NiAs-type PtSb in P63/mmc
functional: r2SCAN+rVV10
crystal density: 12.74 g/cm^3
energy relative to the most stable decomposition products: 12 meV atom⁻¹
cohesive energy: 4.88 eV per atom
D(E$_{F}$): 0.44 per eV per atom

LaAl$_{2}$Ge$_{2}$ in No. 164
functional: PBE
crystal density: 4.92 g/cm^3
energy relative to the most stable decomposition products: -15 meV atom⁻¹
cohesive energy: 4.19 eV per atom
D(E$_{F}$): 0.38 per eV per atom

Rb$_{2}$Cu$_{9}$S$_{6}$ in No. 164
functional: r2SCAN
crystal density: 3.67 g/cm^3
energy relative to the most stable decomposition products: 73 meV atom⁻¹
cohesive energy: 3.63 eV per atom
D(E$_{F}$): 0.33 per eV per atom

Na$_{2}$MgSb$_{4}$O$_{12}$ in No. 148
functional: r2SCAN
crystal density: 5.32 g/cm^3
energy relative to the most stable decomposition products: 34 meV atom⁻¹
cohesive energy: 4.37 eV per atom

Li$_{2}$CaMo$_{2}$N$_{4}$ in No. 166
functional: r2SCAN
crystal density: 5.68 g/cm^3
energy relative to the most stable decomposition products: 3 meV atom⁻¹
cohesive energy: 4.88 eV per atom

2H-YCuO2 in P63/mmc
functional: r2SCAN
crystal density: 5.00 g/cm^3
energy relative to the most stable decomposition products: 18 meV atom⁻¹
cohesive energy: 6.02 eV per atom

BaAgSF in No. 129
functional: r2SCAN
crystal density: 5.83 g/cm^3
energy relative to the most stable decomposition products: -35 meV atom⁻¹
cohesive energy: 4.45 eV per atom

Cu$_{2}$Zn$_{8}$S$_{9}$ in No. 156
functional: r2SCAN
crystal density: 4.32 g/cm^3
energy relative to the most stable decomposition products: 24 meV atom⁻¹
cohesive energy: 3.27 eV per atom

SrLaAl$_{4}$ in No. 44
functional: r2SCAN
crystal density: 3.77 g/cm^3
energy relative to the most stable decomposition products: 48 meV atom⁻¹
cohesive energy: 3.72 eV per atom
D(E$_{F}$): 0.36 per eV per atom

CuZnTe2 in P3m1
functional: PBE
crystal density: 5.60 g/cm^3
cohesive energy: 2.55 eV per atom
D(E$_{F}$): 0.57 per eV per atom

Th2Ge2Sb in I4/mmm
functional: r2SCAN+rVV10
crystal density: 9.05 g/cm^3
energy relative to the most stable decomposition products: 58 meV atom⁻¹
cohesive energy: 5.58 eV per atom
D(E$_{F}$): 0.32 per eV per atom

Ti$_{4}$MoC$_{3}$N$_{2}$ in No. 166
functional: r2SCAN
crystal density: 5.90 g/cm^3
energy relative to the most stable decomposition products: 48 meV atom⁻¹
cohesive energy: 6.88 eV per atom
D(E$_{F}$): 0.30 per eV per atom

SnMoO$_{5}$ in No. 2
functional: r2SCAN
crystal density: 5.89 g/cm^3
energy relative to the most stable decomposition products: 60 meV atom⁻¹
cohesive energy: 5.22 eV per atom

HfTaSe$_{4}$ in No. 12
functional: r2SCAN+rVV10
crystal density: 7.95 g/cm^3
energy relative to the most stable decomposition products: 44 meV atom⁻¹
cohesive energy: 5.50 eV per atom
D(E$_{F}$): 0.34 per eV per atom

TlVO$_{2}$(SeO$_{3}$) in No. 33
functional: r2SCAN
crystal density: 5.61 g/cm^3
energy relative to the most stable decomposition products: -17 meV atom⁻¹
cohesive energy: 4.55 eV per atom
lab value: density = 5.616 g/cm³ (single crystal, calculated from X-ray cell, X-ray diffraction)

Sc2HfTe5 in C2/m
functional: r2SCAN+rVV10
crystal density: 6.12 g/cm^3
energy relative to the most stable decomposition products: 43 meV atom⁻¹
cohesive energy: 4.68 eV per atom

La$_{2}$Ag in No. 139
functional: PBE
crystal density: 6.89 g/cm^3
energy relative to the most stable decomposition products: 23 meV atom⁻¹
cohesive energy: 3.82 eV per atom
D(E$_{F}$): 1.40 per eV per atom

NaCuO$_{2}$ in No. 63
functional: r2SCAN
crystal density: 4.30 g/cm^3
energy relative to the most stable decomposition products: 18 meV atom⁻¹
cohesive energy: 3.80 eV per atom

Cs$_{2}$PdP$_{2}$ in No. 63
functional: r2SCAN+rVV10
crystal density: 4.63 g/cm^3
energy relative to the most stable decomposition products: -95 meV atom⁻¹
cohesive energy: 3.29 eV per atom

Na$_{2}$CaSb$_{4}$O$_{12}$ in No. 148
functional: r2SCAN
crystal density: 5.08 g/cm^3
energy relative to the most stable decomposition products: 2 meV atom⁻¹
cohesive energy: 4.47 eV per atom

PbLu$_{3}$V$_{4}$O$_{16}$ in No. 121
functional: r2SCAN
crystal density: 6.31 g/cm^3
energy relative to the most stable decomposition products: 34 meV atom⁻¹
cohesive energy: 6.24 eV per atom

TlBiO2 in P21/m
functional: r2SCAN+rVV10
crystal density: 8.97 g/cm^3
energy relative to the most stable decomposition products: 38 meV atom⁻¹
cohesive energy: 3.72 eV per atom

Ca$_{2}$PtGe$_{3}$ in No. 25
functional: r2SCAN
crystal density: 6.10 g/cm^3
energy relative to the most stable decomposition products: 58 meV atom⁻¹
cohesive energy: 4.34 eV per atom
D(E$_{F}$): 0.37 per eV per atom

Rh$_{2}$HfSn in No. 225
functional: r2SCAN
crystal density: 12.43 g/cm^3
energy relative to the most stable decomposition products: 39 meV atom⁻¹
cohesive energy: 5.93 eV per atom
D(E$_{F}$): 0.75 per eV per atom

SrCdZnF$_{6}$ in No. 63
functional: r2SCAN
crystal density: 5.05 g/cm^3
energy relative to the most stable decomposition products: 51 meV atom⁻¹
cohesive energy: 4.13 eV per atom

half-Heusler VRuSb in F-43m
functional: r2SCAN+rVV10
crystal density: 8.46 g/cm^3
energy relative to the most stable decomposition products: 29 meV atom⁻¹
cohesive energy: 5.11 eV per atom

Nd1 Ni2 Sn2 in I4/mmm, tetragonal
functional: r2SCAN
crystal density: 8.19 g/cm^3
energy relative to the most stable decomposition products: 49 meV atom⁻¹
D(E$_{F}$): 0.66 per eV per atom

PaNiSb$_{2}$ in No. 129
functional: r2SCAN
crystal density: 10.19 g/cm^3
energy relative to the most stable decomposition products: 37 meV atom⁻¹
cohesive energy: 4.61 eV per atom
D(E$_{F}$): 0.65 per eV per atom

beta-VO(PO4) in Pnma
functional: r2SCAN
crystal density: 3.23 g/cm^3
energy relative to the most stable decomposition products: -72 meV atom⁻¹
cohesive energy: 5.61 eV per atom

BaLu$_{11}$Ir$_{12}$ in No. 123
functional: r2SCAN
crystal density: 15.84 g/cm^3
energy relative to the most stable decomposition products: 55 meV atom⁻¹
cohesive energy: 6.54 eV per atom
D(E$_{F}$): 0.35 per eV per atom

Na$_{2}$PbCl$_{6}$ in No. 14
functional: r2SCAN+rVV10
crystal density: 3.46 g/cm^3
cohesive energy: 2.94 eV per atom

NiPtF$_{6}$ in No. 148
functional: r2SCAN
crystal density: 6.42 g/cm^3
energy relative to the most stable decomposition products: -86 meV atom⁻¹
cohesive energy: 3.78 eV per atom
lab value: density = 6.35 g/cm³ (LiSbF6 type, powder)